Simulation summary

a single Au adatom on Cu(100) under 3% of biaxial compression / transition-state theory on RPBE with r²SCAN+rVV10's prefactor (remark: not checked against measurements) / rate per path of hopping in the easiest direction (25 °C) 150000 s⁻¹ / rate per path of hopping in the easiest direction (100 °C) 4.1e+06 s⁻¹ / rate per path of hopping in the easiest direction (250 °C) 1.7e+08 s⁻¹ / rate per path of hopping in the easiest direction (400 °C) 1.4e+09 s⁻¹
single Cu adatom on one pseudomorphic layer of Co grown on Rh(111) / transition-state theory on PBEsol (remark: not checked against measurements; the added element's arrangement is assumed; only a scale, as the barrier is under 3 kT) / rate per path of hopping in the easiest direction (250 °C) 2.7e+11 s⁻¹ / rate per path of hopping in the easiest direction (400 °C) 4.5e+11 s⁻¹
isolated Ru adatom on Au(111) under 1.5% biaxial compressive strain / transition-state theory on PBEsol with r²SCAN+rVV10's prefactor (remark: not checked against measurements; only a scale, as the barrier is under 3 kT) / rate per path of hopping in the easiest direction (100 °C) 1.6e+11 s⁻¹ / rate per path of hopping in the easiest direction (250 °C) 3.5e+11 s⁻¹ / rate per path of hopping in the easiest direction (400 °C) 5.3e+11 s⁻¹
Mn monomer on Pt(111) / transition-state theory on PBEsol with r²SCAN+rVV10's prefactor (remark: the same calculation in r2SCAN+rVV10 missed its lab check on barriers) / rate per path of hopping in the easiest direction (25 °C) 5.6e+09 s⁻¹ / rate per path of hopping in the easiest direction (100 °C) 1.9e+10 s⁻¹ / rate per path of hopping in the easiest direction (250 °C) 7.8e+10 s⁻¹